DFT results

Compound; Symmetry; Case; Theory; Distance between the Ta-N neighbours that the load stretches most (at 20% compressive strain) [Å]
tantalum(III) nitride; P-6m2; WC-type crystal, [10-10] compressive loading, cell otherwise free to relax; DFT (r2SCAN); 2.320